Simulation summary

At the r2SCAN-D4//ωB97X-D3(BJ) level, gaseous Ru(OAc)2⁻ (doublet, anion of: bis(acetato)ruthenium) shows an E_elec(S = 3/2) − E_elec(S = 1/2) of 0.15 eV.

At the r2SCAN-D4//ωB97X-D3(BJ) level, gaseous RuO2F (name: fluorodioxoruthenium) shows an E_elec(S = 3/2) − E_elec(S = 1/2) of 0.27 eV.

At the ωB97M-V//ωB97X-D3(BJ) level, gaseous MoCpMe(CO)⁺ (doublet, cation of: carbonyl(cyclopentadienyl)(methyl)molybdenum) shows an E_elec(S = 3/2) − E_elec(S = 1/2) of 0.43 eV.

According to r2SCAN-D4//ωB97X-D3(BJ), gaseous Rh(NH3) (name: amminerhodium) has an E_elec(S = 3/2) − E_elec(S = 1/2) of 0.28 eV.

According to r2SCAN-D4//ωB97X-D3(BJ), gaseous RuCl4⁺ (doublet, cation of: ruthenium tetrachloride) has an E_elec(S = 3/2) − E_elec(S = 1/2) of 0.18 eV.

According to r2SCAN-D4//ωB97X-D3(BJ), gaseous NiF(dmap)⁺ (doublet, cation of: (1-dimethylamino-2-propoxo)fluoronickel) has an E_elec(S = 3/2) − E_elec(S = 1/2) of 0.88 eV.

At the r2SCAN-D4//ωB97X-D3(BJ) level, gaseous NiCl2(OMe2)⁺ (doublet, cation of: dichloro(dimethyl ether)nickel) (remark: a ground state's spin is unsure) shows an E_elec(S = 3/2) − E_elec(S = 1/2) of -0.58 eV.

At the r2SCAN-D4//ωB97X-D3(BJ) level, gaseous RhCl⁻ (doublet, anion of: rhodium monochloride) shows an E_elec(S = 3/2) − E_elec(S = 1/2) of 0.11 eV.